Simulation summary

With ωB97M(2) with measured sublimation enthalpies and rev-vdW-DF2's formation energy of the solid, we obtain for the reaction Ni(acac)2(g) + 4 SiH3Cl(g) → NiSi2(s) + 2 SiCl2(g) + 3 C2H2(g) + 4 CO(g) + 10 H2(g) (acac: acetylacetonate) (remark: the same calculation in ωB97M-V missed its lab check) a reaction enthalpy at 298 K of 12.40 eV. With r2SCAN meta-GGA, we obtain for B at the Σ13 (431)[-111] symmetric tilt grain boundary in bcc Mo (one solute atom per 1.01 nm²) (remark: not checked against measurements) a free surface segregation energy E$_{seg}$ (bulk Mo interstitial reference, most stable site on either fracture surface, exothermic negative) of -2.28 eV. With transition-state theory on r2SCAN+rVV10, we obtain for the reaction [CH3S]* + MoCl5 → Cl* + [CH3S]MoCl4 at a full inhibitor layer of methanethiol (bound by MeSH → CH3S* + ½ H2; 6.2 per nm²) on bare (100) face of TiN (10 Pa gas pressure, 1.78 nm² cell) (remark: not checked against measurements; from a constrained structure, not a true saddle; its electronic state is in doubt; the adsorbed precursor is ionized, so this holds only at about one per cell; with estimated vibrations) a lg(A/s⁻¹) for the forward reaction of the adsorbed reactant, T = 400 °C of 11.3 and a base-10 logarithm of the unimolecular rate constant from the adsorbed state in s⁻¹ at 400 °C of 3.9. With r2SCAN + defect scattering theory, we obtain for Mg on Al's site in Ru2Al3 (I4/mmm) (the 4e Al site) (remark: not checked against measurements) an orientationally averaged specific residual resistivity (dilute limit) of 4.27 μΩ cm per at.%, a Δρ$_{0}$,a/c in the dilute limit of 2.07 μΩ cm per at.% and a residual resistivity increase per at.% of defects along [001], dilute limit of 8.68 μΩ cm per at.%. With r2SCAN+rVV10, we obtain for the ligand transfer F* + TiCl4 → Cl* + TiFCl3, which hands Cl to a top Zn atom (originally bonded to 4 F and 1 O) on fluorinated wurtzite ZnO(10$\bar{1}$0) with 11.9 F/nm² (A = 1.34 nm² per surface cell) (remark: the saddle covers only part of the step; the surface is metastable, as it has a lower form) a change in zero-point energy from the separated reactants to the transition state of 0.02 eV. Calculations on an O vacancy near the interface of HfO2 on GaN(0001) (2.5 Å into the amorphous HfO2 from interface 1, the Ga face, (0001), of GaN against HfO2, at a site bonded to 3 Hf) with HSE06 hybrid DFT (remark: one site in one model; one charge is only metastable; a lower structure may be missing; this method missed its lab check; includes rebonding) yield a defect level above the GaN VBM for a change of charge from +1 to +2 with atoms frozen in the initial-state geometry of 2.40 eV, a Franck-Condon shift in the final state of the +1 → +2 charge transition of 1.37 eV and a mass-weighted atomic displacement on charge capture or emission, ΔQ (+2/+1) of 6.0 amu^½ Å. Calculations on the Σ31 (7-32)[11-2] symmetric tilt grain boundary in CsCl-type RhAl with RPBE (remark: not checked against measurements) yield a GB energy of 1.385 J/m^2. With harmonic transition-state theory on RPBE//rev-vdW-DF2, we obtain for decomposition of adsorbed Rh(CH$_{2}$CHCH$_{2}$)$_{3}$ to adsorbed Rh(CH$_{2}$CHCH$_{2}$)$_{2}$ and adsorbed CH$_{2}$CHCH$_{2}$ on Rh(111) with 12.7 preadsorbed H atoms per nm² (lateral cell area: 1.57 nm²) (remark: DFT didn't follow the whole path; may be too fast, as any rise to the separated fragments isn't counted; the reactant is unbound in this method, so this means little) a log₁₀ of the forward rate constant k$_{f}$ (s⁻¹) at 200 °C of 8.3, a log₁₀ of the forward rate constant k$_{f}$ (s⁻¹) at 300 °C of 9.1 and a log₁₀ of the forward rate constant k$_{f}$ (s⁻¹) at 400 °C of 9.6.